{"compound": "Mg4SSe3", "space_group": "P-6m2, No. 187", "system": "(11-20) surface, 8.9 Å film", "method": "GGA-PBEsol", "E_vac − E_CBM [eV]": 3.23}
{"compound": "indium gallium aluminum phosphide (In2GaAl2P5)", "space_group": "Cm, No. 8", "system": "phosphorus-site sulfur (SP) (site 3 of 5), 1 in 15", "method": "LDA", "remark": "doubtful: it includes the strain energy of another functional's geometry", "substitution energy [eV]": 0.10}
{"compound": "tantalum niobium boride (Ta5NbB4)", "space_group": "P4/m, No. 83", "method": "GGA-PBE", "theoretical density [g/cm^3]": 13.60, "average nearest-neighbor distance ⟨dNN⟩ [Å]": 2.243, "cell parameter a [Å]": 6.210, "lattice parameter c [Å]": 3.297, "average bond length from Nb to its 6 closest atoms [Å]": 2.626, "average bond length from Ta to its 6 closest atoms [Å]": 2.503}
{"compound": "Ge2SSe", "space_group": "P21/m, No. 11", "system": "2D slab, 2 layers", "method": "GGA-PBEsol", "E_vac − E_CBM [eV]": 3.69}
{"compound": "wurtzite CdS", "space_group": "P63mc", "method": "GGA-PBEsol", "calculated largest eigenvalue gap in the neighborhood of the Fermi level [eV]": 1.092, "calculated energy of the lowest unoccupied state relative to the highest occupied state [eV]": 1.092, "experimental value": "band gap 2.4 eV (bulk)"}
{"compound": "tungsten molybdenum nitride (WMo3N4)", "space_group": "P-6m2, No. 187", "system": "neutral tungsten-site vacancy (VW), 32-atom cell", "method": "LDA", "near-Fermi-level density of states (DOS, window half-width ≈ 0.4 eV) [states/eV per atom]": 0.368}
{"compound": "YLu3O3S3", "space_group": "Pm", "method": "r²SCAN", "remark": "doubtful: it includes the strain energy of another functional's geometry", "E_f [eV/atom]": -3.05}
{"compound": "Te3Se5", "space_group": "Pm-3m, No. 221", "method": "GGA-PBEsol", "E_f [eV/atom]": 0.07}